DFT results

| compound | symmetry | case | functional | remark | result |
|---|---|---|---|---|---|
| Sr2PbTiO6 | #99 | - | PBE | - | hole mass (harmonic mean over directions) 1.571 m_e; energy relative to the P4/mmm structure -25.88 meV/atom |
| cubic lanthanum aluminium oxide | #221 | +2% biaxial strain in the (111) plane, other dimensions held | PBE+D4 | doubtful | hole mass (harmonic mean over directions) 0.932 m_e |
| Mg2SnGeO6 | R3 | +2% biaxial strain in the (11-20) plane | PBE | doubtful | hole mass (harmonic mean over directions) 1.955 m_e |
| In2VPO8 | #38 | - | r2SCAN | doubtful | hole mass (harmonic mean over directions) 1.688 m_e |
| GeSi3 | #156 | -1.5% biaxial strain in the (0001) plane | GFN1-xTB (tight binding) | - | hole mass (harmonic mean over directions) 0.328 m_e; energy relative to the unstrained cell 5.861 meV/atom; mean in-plane stress, positive in tension -2.825 GPa |
| CuAlTi2O6 | #146 | -2.25% biaxial strain in the (0001) plane, other dimensions held | AM05+U | doubtful | hole mass (harmonic mean over directions) 4.822 m_e |
| CdZnSSe | #156 | +3% biaxial strain in the (11-20) plane | r2SCAN | - | hole mass (harmonic mean over directions) 0.381 m_e; energy relative to the unstrained cell 13.34 meV/atom; mean in-plane stress, positive in tension 3.075 GPa |
| Ag5Cl3I2 | #71 | +3% biaxial strain in the (001) plane, other dimensions held | PBEsol | doubtful | hole mass (harmonic mean over directions) 0.583 m_e; energy relative to the unstrained cell 12.95 meV/atom |
| high-temperature clinoenstatite (magnesium metasilicate) | #15 | -0.75% biaxial strain in the (001) plane | PBE | doubtful | hole mass (harmonic mean over directions) 3.583 m_e |
| AuAlCl4 | C2/m | at 4 GPa | GLLB-SC | doubtful | hole mass (harmonic mean over directions) 2.282 m_e |
| RbCdF3 | Pm-3m | - | LDA | doubtful | hole mass (harmonic mean over directions) 0.847 m_e |
| CaFeSi2O6 | #15 | -2% biaxial strain in the (100) plane | PBEsol | doubtful: the gap is so narrow that the bands may be inverted | hole mass (harmonic mean over directions) 2.648 m_e |
| hafnium zirconate | #14 | +2.25% shear strain between [001] and [010] | PBE | - | hole mass (harmonic mean over directions) 1.888 m_e |
| GaAl2P3 | C222 | - | PBEsol | - | hole mass (harmonic mean over directions) 0.299 m_e |
| Rb3Bi | #225 | at 2 GPa | LDA | - | hole mass (harmonic mean over directions) 0.597 m_e |
| Cs3AgO | P63/mmc | -1% biaxial strain in the (10-10) plane | LDA | doubtful | hole mass (harmonic mean over directions) 6.091 m_e |
| InAl3P2As2 | P3m1 | - | r2SCAN+D3(BJ) | - | hole mass (harmonic mean over directions) 0.300 m_e |
| Ge7Si9 | Pm | +2.4% biaxial strain in the (010) plane, other dimensions held | PBEsol | - | hole mass (harmonic mean over directions) 0.135 m_e; mean in-plane stress, positive in tension 4.513 GPa |
| GeSiO4 | #4 | +3% uniaxial strain along [100] | MS2 | doubtful | hole mass (harmonic mean over directions) 2.886 m_e |
| Pb4Sn3Te7 | #12 | +1% uniaxial strain along [100] | PBE | doubtful | hole mass (harmonic mean over directions) 0.099 m_e |
| MgGeO2 | C2/m | - | LDA | doubtful: it relaxed to a cell whose proportions differ from the given one's by over 8% | hole mass (harmonic mean over directions) 1.468 m_e |
| Sr2HfSnO6 | #123 | at 5 GPa | PBEsol | doubtful | hole mass (harmonic mean over directions) 1.234 m_e |
| SnSi3O8 | #160 | - | PBEsol | - | hole mass (harmonic mean over directions) 1.978 m_e |
| Al3GaSb2As2 | #35 | +2.4% biaxial strain in the (001) plane | LDA | - | hole mass (harmonic mean over directions) 0.122 m_e; energy relative to the unstrained cell 8.739 meV/atom; mean in-plane stress, positive in tension 2.248 GPa |